compound; space group; system; functional; result
LaAgHf2O6; Pmn21; N substituting for O (site 3 of 4), 1 in 24; HSEsol; "theoretical widest gap near the Fermi level 2.234 eV; theoretical gap between filled and empty levels 1.795 eV; net spin moment of the cell 1 μB; largest spin moment on one atom 0.485 μB"
orthorhombic Cu₂SeSO₈; Amm2; -; DFT-PBE; "hole mass (harmonic mean over directions) 1.832 m_e; largest spin moment on one atom 0.787 μB"
sodium thiophosphate (Na₃PS₄); -; film with its surfaces parallel to the (001) planes, roughly 14 angstroms thick, using the ordered phase's crystallographic axes, outermost sulfur atoms replaced by tellurium; DFT-PBEsol; electron affinity 3.98 eV
monoclinic In₆Se₅S; Cm; -; MACE-MPA-0+D3(BJ) (machine-learned potential); "shear modulus (Hill average) 16.05 GPa; Young's modulus (Hill average) 40.52 GPa; Poisson's ratio (Hill average) 0.262"
orthorhombic InAl₂PAs₂ (1 0 0) surface; Imm2; film 8.2 angstroms in thickness; DFT-PBE; electron affinity 4.06 eV
hexagonal ScCd₃ (0001) surface; P6₃/mmc; film 9.6 angstroms in thickness; optB86b-vdW; work function 4.10 eV
Al3In; I4/mmm; -; PET-MAD-S 1.6 (machine-learned potential); bulk modulus 76 GPa
MgCdSSe; P3m1; (11-20) surface, 16.7 Å film; DFT-PBEsol; ionization potential 6.20 eV
Cd2SSe; P4/nmm; (100) surface, 6.0 Å film; DFT-r2SCAN; theoretical band gap 0.00 eV
tetragonal TaRuN; P4/nmm; -; DFT-PBE; "density of states within about 0.2 eV of the Fermi level 0.731 states/eV per atom; shear modulus (Hill average) 151.5 GPa; Young's modulus (Hill average) 387.7 GPa; elastic constant C11 518.8 GPa; elastic constant C12 249.9 GPa; elastic constant C13 179.7 GPa"
trigonal Sn₂GeS₃Se₃; P31m; -; PET-MAD-S 1.6+D3(BJ) (machine-learned potential); bulk modulus 36 GPa
orthorhombic Fe₃Co₂Ni (0 1 0) surface; Cmmm; film 11.7 angstroms in thickness; MEAM (force field); surface energy 2.27 J/m2